DFT results

Ba₂Sr₂Bi₂Se (I4/mmm, tetragonal) by r2SCAN shifted to the HSE06 gap + spin-orbit coupling → computed blueshift of the absorption onset from the bandgap 0.11 eV, direct absorption onset at α = 10 μm⁻¹ 1.32 eV, direct absorption coefficient at 589 nm 28 per μm, ideal solar cell efficiency for a 0.5 μm thick absorber with direct absorption only 14.5 %
Ac₂CrTeO₈ (P-1, triclinic) by r2SCAN shifted to the HSE06 gap → computed blueshift of the absorption onset from the bandgap 0.02 eV, direct absorption onset at α = 10 μm⁻¹ 3.52 eV, direct absorption coefficient at 589 nm 0.00 per μm, ideal solar cell efficiency for a 0.5 μm thick absorber with direct absorption only 6.6 %
Rb₃Pb₂SnCl₉ (P-3m1, trigonal) by r2SCAN+rVV10 shifted to the HSE06 gap → computed blueshift of the absorption onset from the bandgap 0.03 eV, direct absorption onset at α = 10 μm⁻¹ 2.97 eV, direct absorption coefficient at 589 nm 0.00 per μm, ideal solar cell efficiency for a 0.5 μm thick absorber with direct absorption only 19.0 %
BaSb2S4 (Cc) by r2SCAN+rVV10 shifted to the HSE06 gap → computed blueshift of the absorption onset from the bandgap 0.12 eV, direct absorption onset at α = 10 μm⁻¹ 2.80 eV, direct absorption coefficient at 589 nm 0.00 per μm, ideal solar cell efficiency for a 0.5 μm thick absorber with direct absorption only 10.7 %
CdAl₂Te₂Se₂ (P1, triclinic) by r2SCAN+rVV10 shifted to the HSE06 gap → computed blueshift of the absorption onset from the bandgap 0.20 eV, direct absorption onset at α = 10 μm⁻¹ 3.44 eV, direct absorption coefficient at 589 nm 0.00 per μm, ideal solar cell efficiency for a 0.5 μm thick absorber with direct absorption only 6.9 %
RbZnNiCl₆ (C2, monoclinic) by r2SCAN+U+rVV10 shifted to the HSE06 gap → computed blueshift of the absorption onset from the bandgap 0.00 eV, direct absorption onset at α = 10 μm⁻¹ 1.70 eV, ideal solar cell efficiency for a 0.5 μm thick absorber with direct absorption only 31.9 %
Na₃MnNp₂Se₆ (C2/m, monoclinic) by r2SCAN+rVV10 shifted to the HSE06 gap → computed blueshift of the absorption onset from the bandgap 0.09 eV, direct absorption onset at α = 10 μm⁻¹ 1.60 eV, direct absorption coefficient at 589 nm 3.2 per μm, ideal solar cell efficiency for a 0.5 μm thick absorber with direct absorption only 28.9 %
Ba2CaCrN4 (Pmmn) by r2SCAN shifted to the HSE06 gap → computed blueshift of the absorption onset from the bandgap 0.63 eV, direct absorption onset at α = 10 μm⁻¹ 2.91 eV, direct absorption coefficient at 589 nm 0.78 per μm, ideal solar cell efficiency for a 0.5 μm thick absorber with direct absorption only 14.8 %
Rb₂NaPu₃O₁₂ (R-3m, rhombohedral) by r2SCAN shifted to the HSE06 gap → computed blueshift of the absorption onset from the bandgap 0.40 eV, direct absorption onset at α = 10 μm⁻¹ 3.02 eV, direct absorption coefficient at 589 nm 0.00 per μm, ideal solar cell efficiency for a 0.5 μm thick absorber with direct absorption only 6.1 %
Y₃NS₃ (Pnma, orthorhombic) by r2SCAN shifted to the HSE06 gap → computed blueshift of the absorption onset from the bandgap 0.51 eV, direct absorption onset at α = 10 μm⁻¹ 3.53 eV, direct absorption coefficient at 589 nm 0.00 per μm, ideal solar cell efficiency for a 0.5 μm thick absorber with direct absorption only 6.0 %
RbTlGeSeS₂ (C2/m, monoclinic) by r2SCAN+rVV10 shifted to the HSE06 gap → computed blueshift of the absorption onset from the bandgap 0.46 eV, direct absorption onset at α = 10 μm⁻¹ 2.90 eV, direct absorption coefficient at 589 nm 0.00 per μm, ideal solar cell efficiency for a 0.5 μm thick absorber with direct absorption only 6.7 %
Zn2SnSiN4 (Pmn21) by r2SCAN shifted to the HSE06 gap → computed blueshift of the absorption onset from the bandgap 0.16 eV, direct absorption onset at α = 10 μm⁻¹ 4.10 eV, direct absorption coefficient at 589 nm 0.00 per μm, ideal solar cell efficiency for a 0.5 μm thick absorber with direct absorption only 8.0 %